formula  symmetry  functional  result
Cs$_2$Al$_2$As$_2$S  C2/m  PBEsol+D3(BJ)  volume 27 Å³/atom
Tl3VSe4  I-43m  HSE06  theoretical band gap 2.4 eV
YCo2BSi  I4mm  LDA  volume 12 Å³/atom
SrTaIr$_2$Al  I-4m2  LAK  formation energy -0.8 eV/atom